At the DD-r2SCAN level, interstitial Ir in monoclinic HfO2 (P21/c) (net spin 1 μB at charge 0 and 0 μB at charge -1, in a metastable form at charge -1) (remark: one charge is never the lowest (negative U); the host also self-traps holes; such barriers missed their lab check, and real ones can be far lower) shows a Marcus barrier for valence-band hole capture by the -1 charge state of 1.75 eV.